Compound, Space group, System, Functional, Remark, Result
the reaction HCOOH* → COOH* + H* on Mo(110) precovered with 3.6 PF3 per nm², -, 1.12 nm² cell, RPBE//rev-vdW-DF2, not checked against measurements, "reaction energy relative to isolated adsorbed species, without coadsorbate interactions -0.71 eV"
CH₃C(CH₂)CH₃ on Al/Cu-terminated θ-CuAl₂(101), -, -, r²SCAN+rVV10//rev-vdW-DF2, the same calculation in rev-vdW-DF2 missed its lab check on binding energies, Gibbs free energy change on adsorption (harmonic) at 200 °C and 10 Pa 0.58 eV; Gibbs free energy change on adsorption (harmonic) at 300 °C and 10 Pa 0.80 eV; Gibbs free energy change on adsorption (harmonic) at 400 °C and 10 Pa 1.03 eV
CH3OH adsorbed on Al-terminated D023-ZrAl3(110), -, -, rev-vdW-DF2, this method missed its lab check, "adsorption energy, with more negative values meaning stronger binding -0.79 eV; ΔE_form with CH₄, H₂O and H₂ gases as the energy reference 0.38 eV"
Ge(111) with a monolayer of H (one on each outermost Ge atom), -, "etch step (*Ge)SiHCl2 + H2O(g) → *GeH + SiHCl2(OH)(g) (H2O breaking the last Si-Ge back bond), 1.25 nm² cell", r²SCAN+rVV10, -, Si-O distance at the transition state (a bond that the reaction forms) 1.79 Å; Ge-H distance at the transition state (a bond that the reaction forms) 2.13 Å; oxygen–hydrogen separation in the transition state for the bond that breaks 1.04 Å; silicon–germanium separation in the transition state for the bond that breaks 3.02 Å; lower-bound value of the transition structure's imaginary frequency 216 1/cm
rutile titanium(IV) oxide, -, "Pt substituting for Ti (Pt_Ti), charge -2, atom: Pt with 6 O at 2.02 to 2.05 Å, part of the defect", r²SCAN ΔSCF, "such values missed their lab check, which had only other elements; the ground state's spin is unsure; less sure, as charge may have moved towards the hole", Pt 4f core-level shift with respect to Pt_Ti in the 0 charge state -2.20 eV; final-state component of the Pt 4f CLS (vs. Pt_Ti with q = 0) -0.98 eV
amorphous ternary oxide containing indium and gallium in a mole ratio of 1 to 5, -, "O atom (bonded to 1 In and 2 Ga at 1.84 to 2.12 Å), defect-free, quenched sample 4", DFT-r2SCAN, such values missed their lab check; a learned potential made the glass, C_Q(¹⁷O) 5.41 MHz; quadrupolar asymmetry 0.18
In2O3 (Ia-3) with As on 3.12% of the In sites (9.5×10²⁰ cm⁻³), -, "periodic array of neutral dopants, site beside 6 O, at the undoped r2SCAN lattice, site symmetry 1, no spin-orbit coupling", DFT-r2SCAN, "not checked against measurements; another form is close in energy, and other methods may prefer it; the conduction band edge is ill-defined", doping-induced energy shift of the bottom level of the split CB edge manifold -0.695 eV; unfolded spectral weight of the lowest component of the split conduction band minimum 44 %; doping-induced shift of the second-lowest level of the split conduction band edge 0.458 eV; spectral weight of the first excited sublevel of the split conduction band minimum (CBM) 53 %
reaction Al(C2H5)(Cp)* → Al(C2H5)* + (Cp)* on Al/Sc-terminated Al3Sc(111), -, -, harmonic transition-state theory on RPBE//rev-vdW-DF2, -, "decadic logarithm of the forward rate coefficient in s⁻¹ at 200 °C 10.7; decadic logarithm of the forward rate coefficient in s⁻¹ at 300 °C 11.0; decadic logarithm of the forward rate coefficient in s⁻¹ at 400 °C 11.2; log10(k_rev/s⁻¹) at 300 °C, per site at unit coverages 2.9"
"SiH₃SiH₂SiH₂/CoSi(100) (Co/Si termination, acac precoverage 2.6 × 10¹⁴ cm⁻²)", -, "1.56 nm² cell, acac: acetylacetonate", rev-vdW-DF2, this method missed its lab check on clean surfaces, E_form using SiH₄ gas and H₂ gas as references -1.15 eV
tetragonal ordered Ga₀.₅Al₀.₅Sb, "P-4m2, no. 115", "Cr substituting for Al (Cr_Al), an ordered alloy", DFT-HSE06, this method missed its lab check on levels, "PL FWHM (300 K, electron capture, initial charge 0) 0.20 eV"
outward migration of fluorine at Ti(0001), -, "1.9 F atoms/nm², from its most stable site up to 2.15 Å deep to that on the surface", RPBE + harmonic transition-state theory on rescaled rev-vdW-DF2 geometries and vibrations, "not checked against measurements; magnetic, but relaxed without spin", log10 of the rate coefficient in 1/s at 200 °C 11.6; log10 of the rate coefficient in 1/s at 300 °C 11.9; log10 of the rate coefficient in 1/s at 400 °C 12.0
initial complex formed between PtF₅I and HI in the gas phase before protolytic cleavage to PtF₄I₂ and HF, -, triplet, r²SCAN-D4//ωB97X-D3(BJ), not checked against measurements; strong spin-orbit coupling is left out, enthalpy at 298 K with respect to the infinitely separated reactants -36.7 kJ mol⁻¹
cubic boron nitride, "F-43m, no. 216", "As_N at the perfect screw dislocation, Burgers vector 1/2⟨110⟩, line along ⟨110⟩, lowest core structure found, one defect per 10.2 Å of line", DFT-r2SCAN, -, "As nearest-neighbour distance at the dislocation core (q = 0) 1.78 Å; net atomic charge of As at the dislocation core from Löwdin population analysis, charge state 0 0.68 e; lowest-energy site to core center distance (q = 0) 2.5 Å; Voronoi excess volume, before segregation, of its most favourable core site at charge 0 4.9 %"
ordered Hf₀.₅Zr₀.₅O₂, "Pc, no. 7", "pair made of W substituting for Hf and H in an interstitial position (W_Hf–Hᵢ), net spin 1 μB at charge 0 and 2 μB at charge -1, in a metastable form at charge -1", DFT-HSE06, -, ΔQ (0/-1) 4.65 amu^½ Å; ΔR_max between charge states 0 and -1 0.59 Å
added Mo atom in a-Ta₅₀C₂₅N₂₅, -, "relaxed from the largest voids, mean over sites", DFT-r2SCAN, "this method missed its lab check; a learned potential made the glass; an estimate, as the glass settled further at some sites; the glass settled further at some sites; single hops understate the barrier to diffusion", solution energy at the easiest hop's saddle against bulk Mo 2.78 eV
gas-phase insertion reaction of SiHCl with RhCl(CO)₂ giving Rh(SiHCl₂)(CO)₂, -, -, ωB97X-D3(BJ), -, R_Rh–Cl (reacting bond in reactant 1) 2.24 Å; MBO of the reacting Rh–Cl bond in reactant 1 0.84; Hirshfeld charge of Rh in the first reactant 0.27 e
AlAs, F-43m, "interstitial Zn at the Al core of the 90° Shockley partial, Burgers vector 1/6⟨112⟩, line along ⟨110⟩, glide plane (111), core structure: glide set, with the double-period reconstruction, one defect per 16.1 Å of line", dielectric-dependent r²SCAN hybrid on r²SCAN geometries, "the same calculation in r2SCAN missed its lab check in Si; includes the potential of a charged line, which depends on the cell", "segregation energy to the dislocation for charge state +2, sign chosen so that positive means attraction 1.68 eV"
amorphous ternary oxide containing indium and zinc in a mole ratio of 1 to 3, -, "Zn atom (bonded to 4 O; 2.75 Å from the defect) at an O vacancy holding one H (charge -1; as H on metal; the missing O was bonded to 3 In and 1 Zn; nearest metals In at 1.6 Å, In at 2.0 Å, Zn at 2.3 Å, In at 2.7 Å and In at 3.6 Å)", HSE06 on r²SCAN geometries, "such values missed their lab check; a learned potential made the glass; it may ionize in a larger cell; metals trap two of the electrons, and in HSE06 such forms are almost never as stable as charge +1", ⁶⁷Zn quadrupolar coupling constant C_Q 32.2 MHz
gaseous Pb(OH), -, name: hydroxolead, binary-encounter-Bethe (BEB) theory on G0W0 levels//ωB97X-D3(BJ), "not checked against measurements; too low, as an outer core shell is left out", electron energy at which the ionization cross section peaks 59 eV
amorphous ternary oxide containing gallium and zinc in a mole ratio of 5 to 1, -, "O atom (neighbours Ga at 1.83 Å (which has 5 O), Ga at 1.84 Å (4 O), Zn at 2.11 Å (5 O)), defect-free, quenched sample 3", DFT-r2SCAN, not checked against measurements; a learned potential made the glass, initial-state chemical shift of the O 1s binding energy from its mean in the defect-free film -0.10 eV
(0001) surface of 4H-SiC with every top-layer Si capped by a single H, -, "recoil ejection of SiH from the surface, kick along the outward normal to the group SiH as a whole, which has 3 Si-C bonds to the surface and whose Si lies 1.49 Å below the highest atom, 0.98 nm² cell at 0 K, one trajectory after a recoil of 13.21 eV", r²SCAN molecular dynamics, -, maximum atomic displacement in the slab as the SiH clears the surface 0.33 Å
one Cl atom on a suspended h-BN monolayer with a V_B whose 3 rim atoms are O-substituted, -, where it lands, r²SCAN+rVV10, -, net spin moment 1 μB
short-circuited IrO₂(100)/Hf₀.₅Zr₀.₅O₂(001)/IrO₂(100) capacitor with a polar Pca2_1 film and O-terminated electrodes, -, "8 cation planes thick, ordered alloy, rutile IrO2 strained to fit the film, abrupt single-domain model, polarization counted from cubic fluorite, with 1/2 O added for each outermost cation at its top interface, polarized toward the top interface, reached by spontaneous reversal from the opposite polarity", RPBE on r²SCAN+rVV10 geometries, not checked against measurements; the reference film became distorted at an interface, shift of the top interface's electron barrier from the stoichiometric interface's (with the stoichiometric capacitor polarized the opposite way) -0.83 eV
amorphous ternary oxide containing gallium and zinc in a mole ratio of 1 to 2, -, "O atom (bonded to 4 Zn; 3.16 Å from the defect) at an O vacancy holding two H (charge +2; as one H on metal and a hydroxyl; the missing O was bonded to 4 Zn; nearest metals Zn at 1.8 Å, Zn at 1.9 Å, Zn at 2.1 Å, Zn at 2.4 Å and Zn at 3.4 Å)", DFT-r2SCAN, "not checked against measurements; a learned potential made the glass; without the cell's charged background, about 0.2 eV higher per unit of positive charge; with the core hole its sign may differ", initial-state chemical shift of the O 1s binding energy from its mean in the defect-free film 0.74 eV; initial-state ΔBE(O 1s) vs. the same atom without the defect -0.07 eV
amorphous In-Zn oxide (In:Zn = 2:1), -, "O atom (bonded to 4 Zn; 3.96 Å from the defect) at interstitial H (charge +1; as a hydroxyl; nearest metals Zn at 2.4 Å, In at 2.6 Å, In at 2.7 Å, In at 2.7 Å and Zn at 3.0 Å)", LAK on r²SCAN geometries, such values missed their lab check; a learned potential made the glass; includes a lasting rearrangement of the glass, C_Q(¹⁷O) 3.16 MHz
oxygen vacancy (V_O) close to the interface of indium-terminated InP(001) with Al₂O₃, -, "0.1 Å into the amorphous Al2O3 from interface 1, the upper cation-terminated (001) face of InP against Al2O3, total charge 0, reaction: the O vacancy + H2 → 2 H on its cations", HISS, one path at one site in one model; the products have a lower arrangement; not checked against measurements, reverse barrier 1.27 eV; ΔE = E_final − E_initial -0.24 eV
Bi diffusion along the coincidence interface between Cu (111) and the N-terminated (0001) face of WC-type TaN, -, "matched at 4:3 surface cells, rotated by 30°, TaN strained by -0.6% and -0.6%", RPBE, the same calculation in r2SCAN missed its lab check; an idealized interface, segregation energy from the energetically most favorable site in bulk copper (negative if exothermic) -0.30 eV
(100)-oriented silicon with 10.2 × 10¹⁴ chlorine atoms/cm² added to its bare p(2×2) asymmetric-dimer surface, -, "one impact of a neutral 15 eV Ar atom, incident along the normal, on a line that passes 1.55 Å from Cl 0.7 Å below the top and 1.81 Å from Cl 1.9 Å below the top, slab at 0 K, depths below the host's highest atom, negative above it", r²SCAN molecular dynamics, "one trajectory, not a mean", nearest-neighbor distance d_NN of the projectile at 43.7 fs 2.20 Å; nearest-neighbor distance d_NN of the projectile at 55.7 fs 2.17 Å; nearest-neighbor distance d_NN of the projectile at 138.7 fs 2.70 Å; nearest-neighbor distance d_NN of the projectile at 297.7 fs 3.06 Å; nearest-neighbor distance d_NN of the projectile at 423.7 fs 2.90 Å; nearest-neighbor distance d_NN of the projectile at 555.7 fs 3.76 Å
Ru(0001) (clean), -, "band of the Ru-C stretch of CH3 bonded to Al and Ru (mixed with the Al-C stretch of CH3 bonded to Al and Ru; one mode per cell) at the reacting site after the step AlMe3 → AlMe2* + Me*, 1.0 nm² cell", r²SCAN+rVV10, not checked against measurements; the product may have lower forms, out-of-plane IR intensity per cell 2.3 km/mol
cubic indium monophosphide, "F-43m, no. 216", "non-dissociated screw dislocation, Burgers vector 1/2⟨110⟩, line along ⟨110⟩, core structure: glide set, reconstructed with a double period, dipole array with cores 20 Å apart", DFT-r2SCAN, not checked against measurements, shortest In–P bond in the dislocation core 2.52 Å; maximum In–P bond length at the dislocation core 2.69 Å; P-P bond length at the dislocation core 2.26 Å; In-In bond length at the dislocation core 2.95 Å
α-cristobalite SiO₂(101) with single silanols (one OH per surface Si) at 4.9 per nm², -, "reaction O-Ni(C5H5)* + H2S → O-Ni(SH)* + CpH (co-reactant's ligand exchange; following O-H* + NiCp2 → O-Ni(C5H5)* + CpH; the grafted Ni is bonded to one O of the surface), 1.63 nm² cell", transition-state theory on ωB97M-V//r²SCAN+rVV10, r2SCAN+rVV10 missed its lab check on barriers; a spin crossing wasn't calculated, "log rate (base 10, s⁻¹ per free site) with the gas at 1 Torr as the initial state, at 100 °C -14.7; log rate (base 10, s⁻¹ per free site) with the gas at 1 Torr as the initial state, at 200 °C -11.4; log rate (base 10, s⁻¹ per free site) with the gas at 1 Torr as the initial state, at 300 °C -9.2; log rate (base 10, s⁻¹ per free site) with the gas at 1 Torr as the initial state, at 400 °C -7.6; log10 of the rate constant in s⁻¹ from the adsorbed state at 100 °C -6.9; log10 of the rate constant in s⁻¹ from the adsorbed state at 200 °C -2.8"
the gas-phase protolysis ReF6 + HCl → ReClF5 + HF, -, -, transition-state theory with Eckart tunneling on ωB97M-V//ωB97X-D3(BJ), this method missed its lab check on rates; strong spin-orbit coupling is left out, log10 of the high-pressure-limit rate constant (cm³ molecule⁻¹ s⁻¹) at 100 °C -27.2; log10 of the high-pressure-limit rate constant (cm³ molecule⁻¹ s⁻¹) at 200 °C -24.3; log10 of the high-pressure-limit rate constant (cm³ molecule⁻¹ s⁻¹) at 300 °C -22.3; log10 of the high-pressure-limit rate constant (cm³ molecule⁻¹ s⁻¹) at 400 °C -20.9